Calculated properties

InGaZnO$_{4}$ in the amorphous phase, O atom (bonded to 1 In, 1 Ga and 1 Zn; to 2 In, 1 Ga and 1 Zn without the defect; 2.34 Å from the defect) at an O vacancy (charge +2; the missing O was bonded to 1 In, 1 Ga and 2 Zn; nearest metals Zn at 2.2 Å, Zn at 2.4 Å, In at 2.4 Å, Ga at 3.0 Å and In at 3.6 Å); r2SCAN (remark: not checked against measurements; a learned potential made the glass; includes a lasting rearrangement of the glass; without the cell's charged background, about 0.2 eV higher per unit of positive charge; with the core hole its sign may differ); O 1s binding energy shift in the initial-state approximation, relative to the O mean in the pristine film -0.03 eV; O 1s binding energy shift without final-state effects, relative to the same atom in the absence of the defect 0.10 eV